Calculated properties

LAK on r²SCAN geometries gives an O atom (bonded to 3 In; 3.70 Å from the defect) at an O vacancy holding one H (charge +1; as H on metal; the missing O was bonded to 4 In; nearest metals In at 2.3 Å, In at 2.4 Å, In at 2.5 Å, In at 2.6 Å and In at 3.5 Å) in In₂O₃ with an amorphous structure (remark: such values missed their lab check; a learned potential made the glass) a C_Q (e²qQ/h) of ¹⁷O of 4.38 MHz.
HSE06 on r²SCAN+rVV10 geometries predicts that t-phase ZrO₂ (space group P42/nmc) with 3.12 cation% Si and 3.12 cation% Ti (stress-free, one quasi-random Zr30SiTiO64 cell) (remark: not checked against measurements) has a calculated band-gap energy (counting any defect levels) of 5.07 eV.